- HfNb<sub>2</sub>Mo [Immm]: HSE06 density of states within about 0.2 eV of the Fermi level 0.846 states/eV per atom, mean Fermi velocity 5.082 10⁵ m/s
- MoAlO2 [R-3m], at 12 GPa: rSCAN density of states within about 0.2 eV of the Fermi level 0.237 states/eV per atom, mean Fermi velocity 6.965 10⁵ m/s
- W2N3 [P63/mmc], at 3 GPa: optB88-vdW density of states within about 0.2 eV of the Fermi level 0.393 states/eV per atom
- Mo<sub>2</sub>VSi<sub>2</sub> [P4/mbm], (001) plane strained biaxially by +2.4%, remaining dimensions unchanged: LAK density of states within about 0.2 eV of the Fermi level 0.706 states/eV per atom